Calculated properties

- Ge1 Mg8 Si2 Sn1 (I4/mmm): optB88-vdW alloy formation enthalpy from the P4/mmm parent compounds Mg₄SiGe and Mg₄SnSi 2.202 meV per atom